According to r2SCAN+rVV10, the reaction O-[C4H12NSi]* + MoO2Cl2 → O-MoOCl2(O[C4H12NSi])* at a full inhibitor layer of bis(dimethylamino)dimethylsilane (bound by SiMe2(NMe2)2 + H* → SiC4H12N* + C2H7N; 0.7 per nm²) on methylated amorphous SiO2 (a model of SiOCH), with 2.8 Si-CH3 and 1.4 OH per nm² (1.45 nm² cell) (remark: not checked against measurements; from a constrained structure, not a true saddle; one patch of a glass that a learned potential made; the slab may have a lower form) has an apparent activation energy relative to the separated reactants of 1.18 eV and a barrier height measured from the adsorbed state of 1.68 eV.